Calculated properties

the Lu3Si5/GaAs(110) metal-semiconductor junction was studied in r²SCAN with HSE06 band edges (remark: this method failed a lab check: a barrier's change between two contacts on one III–V crystal; this method failed a lab check: a barrier's change between two nitrides or other such compounds on Si or Ge), where its electron barrier equals 0.54 eV and its hole barrier equals 0.68 eV.
Within r²SCAN+rVV10, the Co(0001)/NbO(110) interface is found to have a spacing of 1.92 Å.
Within r²SCAN+rVV10, P4/nmm SnO(001) on P-4m2 InGaP2(100) [zincblende (110)] is found to have a work of separation of 0.51 J/m², a shortest distance across of 2.94 Å and an interface dipole of -0.87 eV.
Pt3Cu/Al2O3 was studied in DFT-r2SCAN (remark: a learned potential made the glass), where its work function of the parted electrode equals 5.000 eV and its unrelaxed work of separation equals 1.357 J/m².
Within r²SCAN+rVV10 with HSE06 band edges, Ca3PN(110) [Pm-3m] on ZnS(110) [F-43m] is found to have a valence offset (film less substrate) of 2.02 eV and a conduction offset (film less substrate) of 0.23 eV.
the interface of Al0.8125Ga0.1875As0.6875P0.3125 with Al0.5625Ga0.4375As0.3125P0.6875 grown on In0.375Al0.625P(001) was studied in HSE06 + spin-orbit coupling, where its electron barrier from the first layer into the second equals -0.044 eV, its hole barrier from the first layer into the second equals -0.036 eV, its calculated first layer's gap equals 1.966 eV and its calculated second layer's gap equals 1.886 eV.
Within a dielectric-dependent hybrid + spin-orbit coupling, the interface of SrSn0.25Zr0.75O3 with LaScO3 grown on KNbO3(001) (remark: this method failed a lab check: barrier for electrons) is found to have an electron barrier from the first layer into the second of 0.395 eV.
Within r²SCAN+rVV10, W(111) [Im-3m] on top of FeBO3(0001) [R-3c] is found to have a shortest distance across of 2.02 Å and an interface dipole of -2.13 eV.
Within r²SCAN with HSE06 band edges, the Ta2AlC/AlGaAs2(110) metal-semiconductor junction (remark: this method failed its lab check) is found to have an electron barrier of 0.51 eV and a hole barrier of 1.23 eV.
Within r²SCAN+rVV10 with HSE06 band edges, AgScO2(01-12) [R-3m] on Ge(100) [Fd-3m] is found to have a valence offset (film less substrate) of -2.36 eV and a conduction offset (film less substrate) of 0.49 eV.
W3Tc/Al2O3 was studied in DFT-r2SCAN (remark: a learned potential made the glass), where its work function of the parted electrode equals 4.168 eV and its unrelaxed work of separation equals 2.290 J/m².
Within a dielectric-dependent hybrid + spin-orbit coupling, the interface of KTaO3 with PbTiO3 grown on KTaO3(001) is found to have a hole barrier from the first layer into the second of -1.187 eV, a calculated first layer's gap of 3.775 eV and a calculated second layer's gap of 2.368 eV.